Calculated properties

Task: estimate the vdW-DF-cx result for the (11-20) facet of HfSiC2 (space group R3m) (9.9 Å film).
Answer: CBM depth below vacuum 3.14 eV

Task: estimate the MACE-MPA-0 (machine-learned potential) result for Cl substituting for O (next to 1 Ir and 2 Ti) in TiIrO4 (space group Cmmm) (1 in 16).
Answer: substitutional energy 1.59 eV

Task: estimate the GGA-PBEsol result for a 2D slab of In5GaTe2Se4 (remark: doubtful).
Answer: ionization energy 5.53 eV

Task: estimate the GGA-PBEsol result for the (0 1 0) facet of ordered Sn0.5Ge0.5S (space group Cm) (5.8 Å film).
Answer: surface energy σ 0.42 J/m²

Q: What does HSE06@PBE give for the (0 0 1) facet of rock-salt lead selenide (space group Fm-3m) (9.2 Å film)?
A: The theoretical smallest direct gap is 1.080 eV.
Experimentally, bulk PbSe (rocksalt, Fm-3m) has a smallest direct gap of 0.29 eV (300 K, direct).

Q: What does GGA-PBEsol give for Hf2CoNiPt2Si4 (space group Cm)?
A: The density is 11.29 g/cc, the average nearest-neighbour interatomic distance is 2.413 angstrom, the lattice parameter a is 10.72 angstrom, the length of lattice vector b is 3.788 angstrom, the lattice constant c is 7.571 angstrom and the β (conventional cell) is 110.7 degrees.

Q: What does GGA-PBE give for IrNiGe2 (space group Pmn21)?
A: The average volume per atom is 15.0 Å³ per atom.

Task: estimate the rev-vdW-DF2 result for the (110) surface of SnSi2 (space group Imma) (5.8 Å film, hydrogen-capped) (remark: doubtful: it includes the strain energy of another functional's geometry).
Answer: E_surf with the bulk solid and H2 molecules as reference states 0.240 J/m²

Task: estimate the AM05 result for the neutral hafnium self-interstitial in ThHf2O6 (space group P-31m) (27-atom cell, from the pure elements) (remark: doubtful: it includes the strain energy of another functional's geometry).
Answer: energy of formation 3.37 eV

Task: estimate the MACE-MPA-0 (machine-learned potential) result for ScTaO4 (space group P21).
Answer: bulk modulus K 203 GPa

Q: What does PET-MAD-S 1.6 (machine-learned potential) give for Si2GeC (space group P-4m2)?
A: The average volume per atom is 15.0 Å³ per atom.

Task: estimate the WC result for the (110) surface of Ti (space group Fm-3m) (10.0 Å film).
Answer: electronic DOS in a window of about ±0.2 eV centered on the Fermi energy 1.647 states/eV per atom

Q: What does GGA-PBE give for the (1 0 0) facet of silver indium selenide (space group P4/nmm) (7.8 Å film)?
A: The ionization energy is 4.90 eV.

Task: estimate the r²SCAN result for a (111)-oriented slab of tantalum (about 10 Å thick, with Fe for the outermost Ta).
Answer: net spin moment 0.37 μ_B/atom

Task: estimate the r²SCAN result for a substitutional selenium impurity at the antimony site (next to 1 Al and 3 Ga) in GaAl2AsSb2 (space group P3m1) (1 in 8) (remark: doubtful).
Answer: net spin magnetisation per cell 0.002 μ_B and maximum site-projected spin moment 0.000 μ_B

Task: estimate the PET-OMat-S (machine-learned potential) result for a substitutional phosphorus impurity at the selenium site (next to 3 W) in TaWSe4 (space group P-6m2) (1 in 16) (remark: doubtful: it includes the strain energy of another functional's geometry).
Answer: substitutional energy 0.97 eV

Task: estimate the PBE+D3(BJ) result for the (11-20) facet of Cd2AsCl (space group P3m1) (9.0 Å film).
Answer: CBM depth below vacuum 4.33 eV

Q: What does GGA-PBE give for TiMoC (space group P3m1)?
A: The electronic DOS in a window of about ±0.2 eV centered on the Fermi energy is 0.623 states/eV per atom and the mean Fermi velocity ⟨v_F⟩ is 2.090 10⁵ m/s.

Q: What does GGA-PBEsol give for the (001) surface of rock-salt RbCl (space group Fm-3m) (9.8 Å film)?
A: The ionization energy is 6.05 eV.

Task: estimate the GGA-PBEsol result for the (1 1 0) facet of TaNiSi (space group F-43m) (4.0 Å film).
Answer: WF 4.54 eV

Task: estimate the r²SCAN+D3(BJ) result for the (11-20) facet of ordered GaP0.5As0.25Sb0.25 (space group R3m) (10.2 Å film).
Answer: theoretical smallest direct gap 1.084 eV

Task: estimate the DFT-LDA result for a 2D slab of titanium disulfide (space group P-3m1) (1 layer) (remark: doubtful).
Answer: WF 5.87 eV

Task: estimate the r²SCAN result for Pt6TiSi2 (space group P3).
Answer: electronic DOS in a window of about ±0.4 eV centered on the Fermi energy 0.235 states/eV per atom

Q: What does PW91 give for the (1 1 0) facet of CoFe3 (space group P4/mmm) (5.9 Å film) (remark: doubtful: it includes the strain energy of another functional's geometry)?
A: The surface energy σ is 2.62 J/m².